First-principles data

Compound; Space group; Case; Theory; Result
Al2STe2; Imm2; fixed Ga2STe2 cell; MGGAC; calculated smallest direct gap 3.354 eV
TiTa3N4; P-6m2; -; LDA; density of states within about 0.2 eV of the Fermi level 0.457 states/eV per atom